Computed values

We ran DFT (r2SCAN) on LiTaSe2 in R3m and found that its ΔHf is -1.13 eV atom⁻¹.
When Re₅Os₂B₄ in R3̄m, rhombohedral is calculated with DFT (r2SCAN), the calculated VBM–CBM gap is 0.00 eV.
When ZrTi₂TaB₆ in Amm2, orthorhombic is calculated with DFT (r2SCAN), the total magnetic moment per atom is 0.00 μB per atom.
We ran r²SCAN+U on KCoO2 in P-3m1 and found that its calculated VBM–CBM gap is 2.83 eV.
We ran hybrid DFT (HSE06) on SrMgSbH in P3m1, trigonal and found that its ΔHf is -0.76 eV atom⁻¹.
We ran DFT (r2SCAN) on Li₂Ca₂Mg₁₅ in R3̄m, rhombohedral and found that its mass per unit volume is 1.61 g/cm^3, its E_hull (compound itself excluded from the hull) is 37 meV atom⁻¹, its cohesive energy per atom is 1.76 eV atom⁻¹ and its density of states at the Fermi level is 0.43 per eV per atom.
When Sc₂Ni in Fddd, orthorhombic (treated as non-magnetic) is calculated with DFT-PBE, the ΔHf is -0.32 eV atom⁻¹.
We ran DFT (r2SCAN) on MnRh₂Se₄ in Fd3̄m, cubic and found that its ΔHf is -0.64 eV atom⁻¹.
When MnFeGaGe₂ in P3m1, trigonal is calculated with DFT (r2SCAN), the modulus of rigidity (G) is 26 GPa and the E-modulus is 72 GPa.
When SrTiGeO₅ in C2/c, monoclinic is calculated with DFT-PBE, the mass per unit volume is 4.54 g/cm^3, the E_hull (compound itself excluded from the hull) is -13 meV atom⁻¹ and the cohesive energy per atom is 5.88 eV atom⁻¹.
We ran DFT-PBE on LaPtAl4Si2 in P4/mmm and found that its ΔHf is -0.65 eV atom⁻¹.
We ran r²SCAN+rVV10 on Cs₃V₂Cl₉ in P3̄m1, trigonal and found that its total magnetic moment per atom is 0.00 μB per atom.